DFT results

At the DFT-r2SCAN level, CSi7 (space group P-4m2) (+3% uniaxial strain along [110]) shows a cell volume per atom of 17.6 A^3/atom.